interface between Si2N2O and Si(001), Si dangling bond (backed by three Si, a centre of the Pb family) near the interface, 0.8 Å into the Si from interface 1, total charge 0, reaction: Si-H + H2O → Si-OH + H2 by HISS (remark: one path at one site in one model; the bonds that change differ from those named; not checked against measurements) -> energy of the initial state relative to the neutral passivated site alone and H2O in the gas 0.14 eV, energy of the transition state relative to the neutral passivated site alone and H2O in the gas 2.41 eV, energy of the final state relative to the neutral passivated site alone and H2O in the gas 0.01 eV
Si dangling bond with two N and one O back bonds near the Si(001)/Si4O5N2 interface, 4.1 Å into the amorphous Si4O5N2 from interface 1, total charge 0, reaction: Si-F + H2O → Si-OH + HF by HSE06 hybrid DFT (remark: one path at one site in one model; an end point may not be fully relaxed; not checked against measurements) -> energy of the initial state relative to the neutral passivated site alone and H2O in the gas -0.04 eV, energy of the transition state relative to the neutral passivated site alone and H2O in the gas 1.67 eV
a Si dangling bond (backed by two C and one N) near the interface of nitrided SiO2 on 4H-SiC(11-20), 0.6 Å into the 4H-SiC from interface 1, total charge 0, reaction: Si-F + H2O → Si-OH + HF by r2SCAN+rVV10 (remark: one path at one site in one model; an end point may not be fully relaxed; the reactants have a lower arrangement; not checked against measurements) -> energy of the initial state relative to the neutral passivated site alone and H2O in the gas 0.12 eV
silicon dangling bond back-bonded to one silicon and two germanium atoms near the interface of HfO2/SiO2 on Si0.75Ge0.25(001) biaxially strained to match silicon, 0.6 Å into the Si0.75Ge0.25 from interface 4, the lower (001) face of Si0.75Ge0.25 against SiO2, total charge 0, reaction: Si-F + H2O → Si-OH + HF by HSE06 hybrid DFT (remark: one path at one site in one model; not checked against measurements) -> energy of the initial state relative to the neutral passivated site alone and H2O in the gas 0.45 eV, energy of the transition state relative to the neutral passivated site alone and H2O in the gas 2.09 eV, energy of the final state relative to the neutral passivated site alone and H2O in the gas 0.74 eV
unsaturated Ga bond with As_2O back-bonds near the interface of Al2O3 on cation-terminated In0.5Ga0.5As(001), 0.5 Å into the In0.5Ga0.5As from interface 2, the lower cation-terminated (001) face of In0.5Ga0.5As against Al2O3, total charge 0, reaction: Ga-H + H2O → Ga-OH + H2 by HISS (remark: one path at one site in one model; an end point may not be fully relaxed; not checked against measurements) -> energy of the initial state relative to the neutral passivated site alone and H2O in the gas -0.32 eV
Si dangling bond back-bonded to three O atoms near the interface of SiO2 on Si0.75Ge0.25(001) strained to Si, 3.6 Å into the amorphous SiO2 from interface 2, total charge 0, reaction: Si-H + H2O → Si-OH + H2 by r2SCAN+rVV10 (remark: one path at one site in one model; not checked against measurements) -> energy of the initial state relative to the neutral passivated site alone and H2O in the gas -0.47 eV, energy of the transition state relative to the neutral passivated site alone and H2O in the gas 1.03 eV
a Si dangling bond (backed by two Si and one O) near the interface of HfO2/SiO2 on Si(001), 0.6 Å into the Si from interface 1, the upper (001) face of Si against SiO2, total charge 0, reaction: Si-F + H2O → Si-OH + HF by HISS (remark: one path at one site in one model; not checked against measurements) -> energy of the initial state relative to the neutral passivated site alone and H2O in the gas 1.19 eV, energy of the transition state relative to the neutral passivated site alone and H2O in the gas 2.56 eV, energy of the final state relative to the neutral passivated site alone and H2O in the gas -0.44 eV
Ge DB backed by three Ge atoms near the Ge(001)/GeO2 interface, 0.9 Å into the Ge from interface 1, total charge 0, reaction: Ge-H + H2O → Ge-OH + H2 by RPBE (remark: one path at one site in one model; not checked against measurements) -> energy of the initial state relative to the neutral passivated site alone and H2O in the gas 0.46 eV, energy of the transition state relative to the neutral passivated site alone and H2O in the gas 2.21 eV
threefold-coordinated Ga atom with one dangling bond and three N neighbours, near the interface between Al2O3 and Al0.25Ga0.75N(0001), 0.9 Å into the Al0.25Ga0.75N from interface 1, the Ga face, (0001), of Al0.25Ga0.75N against Al2O3, total charge 0, reaction: Ga-H + H2O → Ga-OH + H2 by r2SCAN+rVV10 (remark: one path at one site in one model; not checked against measurements) -> energy of the initial state relative to the neutral passivated site alone and H2O in the gas 0.16 eV, energy of the transition state relative to the neutral passivated site alone and H2O in the gas 0.93 eV